Simulation summary

Task: estimate the LAK on r2SCAN geometries result for a Zn atom (bonded to 4 O at 1.92 to 2.05 Å) in a-InGaZnO (In:Ga:Zn = 1:3:6) (defect-free, melt-quenched sample 5) (remark: such values missed their lab check; a learned potential made the glass).
Answer: ⁶⁷Zn C_Q 28.4 MHz

Q: What does HSE06 on r2SCAN geometries give for an O atom (bonded to 2 In and 2 Zn; 2.43 Å from the defect) at an O vacancy holding two H (charge 0; as two H on metals; the missing O was bonded to 4 Zn; nearest metals Zn at 1.9 Å, Zn at 1.9 Å, Zn at 1.9 Å, Zn at 2.2 Å and Ga at 3.5 Å) in a-InGaZnO (In:Ga:Zn = 5:1:6) (remark: such values missed their lab check; a learned potential made the glass)?
A: The ¹⁷O QCC (C_Q) is -4.14 MHz.

Task: estimate the r2SCAN result for interstitial O in amorphous In-Zn oxide (In:Zn = 2:1) (at a site where it rests at charge 0 as a peroxide ion, with O bonded to In at 2.11 Å, In at 2.23 Å, and O bonded to Zn at 1.97 Å, In at 2.20 Å) (remark: a learned potential made the glass; not checked against measurements, and a related check on crystals missed; the RPA puts such levels lower in energy; one site in one model; includes a lasting rearrangement of the glass).
Answer: transition level ε(0/2-) measured down from the CBM 0.64 eV

Q: What does HISS give for the C_{O}–F_{O} complex in low quartz (silica) (spin magnetic moments of 1 and 0 μB in charge states +2 and +1, respectively, metastable in charge state +1) (remark: one charge is never the lowest (negative U); a lower electronic state was found; the pair isn't bound at some charges)?
A: The configuration coordinate displacement ΔQ for the +2/+1 transition is 8.89 amu^½ Å and the maximum displacement of any atom between the q = +2 and q = +1 geometries is 1.07 angstrom.

Task: estimate the PBEsol on r2SCAN geometries result for Ni hopping between interstitial positions in MoP (molybdenum phosphide) (P-6m2) (remark: not checked against measurements).
Answer: migration energy along [001] 2.03 eV, upper bound on the migration barrier for three-dimensional diffusion 3.30 eV and highest saddle-point energy along the Ni diffusion path relative to bulk Ni 4.08 eV

Task: estimate the r2SCAN result for Ir_{i} in 4H-silicon carbide (4H polytype, charge +3, atom: Si with 4 C at 1.75 to 2.04 Å and 1 Ir at 2.20 Å, 2.2 Å from the defect).
Answer: ground-state Bader charge of Si 2.66 e and shift in the QTAIM atomic charge of Si from its value in the defect-free crystal -0.07 e

Task: estimate the PBEsol ΔSCF on r2SCAN+rVV10 geometries result for a surface O atom (bonded to 3 Cu, and to C of the adsorbate; 0.2 Å below the adsorbate-free surface's top heavy atom) beside intact adsorbed hexafluoroacetylacetone (enol) on bare Cu2O (111) substrate (coverage 0.81 × 10¹⁴ cm⁻²) (remark: its lab check passed, but had no case like this; another termination may be more stable; the surface is metastable, as it has a lower form; includes a rearrangement of the slab; at best metastable, as a reacted form is lower).
Answer: O 1s binding energy (referenced to the vacuum level of the adsorbate-free surface, calibrated to one measured line) 537.42 eV and ΔEB(O 1s) relative to the substrate line 1.41 eV

Task: estimate the transition-state theory on r2SCAN+rVV10 result for a single Se atom on free-standing monolayer 1H-WS2 with two S vacancies, one per face, as close together as possible (remark: not checked against measurements; bonds of the sheet break open; assumes that the spin changes freely; rough, by a factor of ten or more; no tunnelling).
Answer: log₁₀(k/s⁻¹) for through-sheet barrier crossing from the landing site at 25 °C -60.5, log10(A / s⁻¹) for passage through the sheet from the landing site at 25 °C 12.4, log₁₀(k/s⁻¹) for through-sheet barrier crossing from the landing site at 400 °C -19.8 and log10(A / s⁻¹) for passage through the sheet from the landing site at 400 °C 12.4